monoclinic PdF2 (P21/c), non-spin-polarized / DFT (r2SCAN) / heat of formation: -1.35 eV atom⁻¹ [experiment: PdF2 (phase not stated): formation enthalpy = -468.6 kJ/mol (298.15 K)]
FeF3 (P6/mmm) / r2SCAN+U / site magnetic moment (max.): 4.09 μB / Js: 0.00 T / energetic preference for ferromagnetism over the lowest-lying alternative ordering: -124 meV per magnetic atom [experiment: ordered moment = 4.07 μB (hexagonal tungsten bronze, for Fe, neutron diffraction); FeF3 (R-3c): saturation magnetisation = 0.004 T (300 K, weak ferromagnetic moment)]
tetragonal CrCoAl2 (P4/mmm), (103) slab / DFT (PBEsol) / specific surface energy: 2.15 J/m2
monoclinic SrCuAsF7 (P21/c) / DFT (r2SCAN) / volume: 16.4 Å^3/atom